According to MACE-MPA-0 (machine-learned potential), the scandium indium gallium oxide ScInGa$_{2}$O$_{6}$ (space group R3) has a Voigt–Reuss–Hill shear modulus of 70.42 GPa, a Young's modulus E in the Hill approximation of 184.2 GPa, an elastic constant C$_{11}$ of 291.8 GPa, an elastic constant C$_{12}$ of 142.6 GPa, an elastic constant C$_{13}$ of 92.37 GPa and an elastic constant C$_{33}$ of 224.0 GPa.